vdW-DF-cx gives α-LaS2 (P21/c) (remark: doubtful: it includes the strain energy of another functional's geometry) a formation energy of -2.22 eV per atom. Experimentally, LaS2 (phase not stated) has a formation enthalpy of -656 kJ/mol (298 K). r2SCAN predicts that monoclinic Ba$_{2}$Cu$_{2}$Cr$_{2}$TeS$_{5}$ (Pm) has a formation energy of -1.22 eV per atom. HSE06 predicts that Ti2Rh3Cu (P-3m1) (remark: doubtful: it includes the strain energy of another functional's geometry) has a formation energy of -0.87 eV per atom. MACE-MPA-0 (machine-learned potential) predicts that orthorhombic Nb$_{4}$Co$_{5}$NiAl$_{2}$ (Amm2) has a formation energy of -0.33 eV per atom. PBEsol predicts that TaNi2AlGe2 (I4mm) has a formation energy of -0.24 eV per atom. HSE06 gives orthorhombic ordered CdS$_{0.5}$Te$_{0.5}$ (Pmn2$_{1}$) a formation energy of -0.66 eV per atom. BLYP gives monoclinic Ba$_{2}$N$_{2}$F (C2/c) (remark: doubtful: it includes the strain energy of another functional's geometry) a formation energy of -1.73 eV per atom. r2SCAN+D3(BJ) predicts that monoclinic W$_{4}$S$_{4}$Te$_{3}$Se (Cm) has a formation energy of -0.53 eV per atom. r2SCAN predicts that Ta3Ga2N (P4132) has a formation energy of -0.62 eV per atom. MACE-MPA-0 (machine-learned potential) predicts that tetragonal MnFeCu$_{2}$Te$_{4}$ (P$\bar{4}$2m) (remark: not the ground state) has a formation energy of -0.11 eV per atom. LDA gives orthorhombic calcium zirconium trioxide (remark: doubtful: it includes the strain energy of another functional's geometry) a formation energy of -3.73 eV per atom. As measured, it has a formation enthalpy of -1766.9 kJ/mol (298 K). optB88-vdW gives orthorhombic ZrW$_{2}$MoS$_{8}$ (Pmm2) (remark: doubtful: it includes the strain energy of another functional's geometry) a formation energy of -1.16 eV per atom. r2SCAN gives tetragonal Ba$_{4}$Sc$_{2}$TaSnO$_{12}$ (I4/mmm) a formation energy of -3.12 eV per atom. HSE06 predicts that rhombohedral KBS$_{2}$ (potassium metathioborate) (R$\bar{3}$c) has a formation energy of -0.95 eV per atom. r2SCAN gives Mg4ZrTi3O12 (P-1) a formation energy of -3.19 eV per atom. HSE06+D3(BJ) gives orthorhombic InGaSe$_{3}$ (Cmc2$_{1}$) (remark: doubtful: it includes the strain energy of another functional's geometry) a formation energy of -0.66 eV per atom. MACE-MPA-0 (machine-learned potential) predicts that orthorhombic Zr$_{4}$CoNi (Cmme) has a formation energy of -0.29 eV per atom. PBEsol gives Na5HF4 (C2/m) a formation energy of -2.20 eV per atom. MACE-MPA-0+D3(BJ) (machine-learned potential) gives CuAgHgSiSe2Te2 (Aem2) a formation energy of -0.14 eV per atom. PBEsol predicts that Ca5Mg4Y (P4/mmm) has a formation energy of -0.03 eV per atom. r2SCAN gives CsBaIrH6 (F-43m) a formation energy of -0.58 eV per atom. r2SCAN predicts that tetragonal Cr$_{5}$Al (P4/mmm) (remark: doubtful) has a formation energy of -0.07 eV per atom. MACE-MPA-0 (machine-learned potential) predicts that Cs2Rb2Na4Se3S (I4mm) has a formation energy of -1.09 eV per atom. HSE06+D3(BJ) gives a sheet of HfTa2SnSe8 (P2/m) (1 layer) (remark: doubtful: it includes the strain energy of another functional's geometry) a formation energy of -0.73 eV per atom.